Formula; Space group; Theory; Density of states within about 0.4 eV of the Fermi level [states/eV per atom]; Highest zone-centre vibration of the computed cell [cm⁻¹]
MgCdPt4Ga2; Cmmm, orthorhombic; DFT (PBEsol); 0.266; 308.0